DFT results

Formula; Case; Method; Remark; Mean O-Si ICOHP (added O bonded to 2 Si, with at least one of those over 0.6 Å above it) [eV]; Mean O-Si bond order ICOBI (added O bonded to 2 Si, with at least one of those over 0.6 Å above it)
(010)-oriented NiSi (Pnma axes, b shortest) with 21.3 oxygen atoms per square nanometer adsorbed on its previously bare surface; 1.13 nm² supercell; r²SCAN+rVV10; "a rebuilt layer, which a real surface needn't reach; from a provisional projection; the starting surface has a lower form"; -8.59; 0.73